Calculated properties

Within GGA-PBEsol, a freestanding sheet of CoBr<sub>2</sub> (cobalt(II) bromide) is found to have a WF of 5.7 eV.
Within PET-MAD-S 1.6 (machine-learned potential), the neutral Ru vacancy (next to 4 Pt and 8 Ru) in Pt<sub>5</sub>Ru<sub>3</sub> (space group C2/m) (Ru-rich limit, 24-atom supercell) is found to have an E<sub>form</sub> of 1.6 eV.
Within r²SCAN, a F atom occupying a C lattice site (site 3 of 3) in Ti<sub>8</sub>C<sub>5</sub> (space group R-3m) (1 in every 10 substituted) is found to have a ΔE<sub>sub</sub> of -2.2 eV.
Within GGA-PBEsol, a W atom occupying a Ta lattice site (site 1 of 2) in Ta<sub>2</sub>YLaO<sub>8</sub> (space group P2) (1 in every 4 substituted) (remark: doubtful) is found to have a ΔE<sub>sub</sub> of 3.6 eV.